compound, case, functional, remark, result
α-cristobalite SiO2(101) slab bearing 4.9 single silanols (≡Si-OH) per square nanometer of surface, "band of the bend of OH bonded to Hf (2 modes per cell) at the reacting site before the step Hf-O-H* + SiH3(NiPr2) → Hf-O-SiH3* + HNiPr2 (earlier: HfCl4 binds at O-H and loses Cl as HCl, then H2O replaces the grafted group's Cl with OH, releasing HCl (three times)), lateral cell size 1.6 nm²", r2SCAN+rVV10, "not checked against measurements; less sure, as it couples to atoms that were held", infrared band strength per cell for out-of-plane polarisation 7.5 km/mol
H-covered Si(001)-2×1, "band of the scissor of BH2 bonded to two Si (one mode per cell) at the reacting site after the step BH3(g) + H* → BH2* + H2(g) (at a surface Si atom), 2.4 nm² cell", GGA-PBEsol, not checked against measurements; the product may have lower forms, infrared band strength per cell for out-of-plane polarisation 3.2 km/mol
AlN(10-10) fully covered with Al–NH2 and N–H groups (one adsorbate per top-layer Al or N), "band of the symmetric N-H stretch of weakly hydrogen-bonded NH2 bonded to Al and Mo (one mode per cell) at the reacting site after the step N-H* + MoO2Cl2 → N-MoO2Cl* + HCl, lateral cell size 0.9 nm²", r2SCAN+rVV10, not checked against measurements; the product may have lower forms, infrared band strength per cell for out-of-plane polarisation 0.2 km/mol
β-Si3N4(0001) with 6.0 NH2 and 6.0 NH per nm², "band of the symmetric N-H stretch of weakly hydrogen-bonded NH2 bonded to Si (the higher in wavenumber of 2 such; 3 modes per cell) at the reacting site after the step N-H* + MoCl5 → N-MoCl4* + HCl, 1.5 nm² cell", r2SCAN+rVV10, not checked against measurements; the product may have lower forms, infrared band strength per cell for out-of-plane polarisation 29 km/mol
hydroxylated m-HfO2(001) surface at a bridging OH coverage of 7.6 nm⁻², "band of the antisymmetric Si-C stretch of CH3 bonded to Si (mixed with the rock of CH3 bonded to Si; one mode per cell) at the reacting site after the step O-H* + SiMe3(NMe2) → O-SiMe3* + HNMe2, lateral cell size 1.1 nm²", rev-vdW-DF2, not checked against measurements; the product may have lower forms, infrared band strength per cell for out-of-plane polarisation 0.0 km/mol
"hydroxylated α-Al2O3(0001), with 15.3 bridging OH per nm²", "band of the O-H stretch of hydrogen-bonded OH bonded to two Al (one mode per cell) at the reacting site after the step O-HfCl3* + H2O → O-HfCl2(OH)* + HCl (earlier: HfCl4 binds at O-H and loses Cl as HCl), 1.4 nm² cell", GGA-PBEsol, "not checked against measurements; the product may have lower forms; rough, from few k-points", "integrated IR absorption intensity per cell, summed over both in-plane polarisations 230 km/mol"